DFT results

Compound; System; Functional; Remark; Gibbs free energy of the reactant complex relative to the separated reactants at 25 °C [kJ/mol]; Free energy of activation from the separated reactants to the first transition state at 25 °C (Si–F bond formation with 2 hydrogen transfers) [kJ/mol]; ΔG(INT) vs. separated reactants (adduct, 25 °C) [kJ/mol]; G(TS2) − G(separated reactants) for the Si–H bond-breaking and H-transfer step at 25 °C [kJ/mol]; Relative Gibbs energy of the post-reaction complex (25 °C, separated reactants as zero) [kJ/mol]
silicon–hydrogen bond cleavage by the HF2⁻ ion in water for silicon modeled as a Si(SiH3)3-H cluster; extra explicit waters: 3, etchant: 1 M, mechanism: associative; DLPNO-CCSD(T)/CBS//B3LYP-D4 plus ωB97M-V/SMD solvation; this method missed its lab check; 31.4; 86.1; 75.8; 95.5; -21.7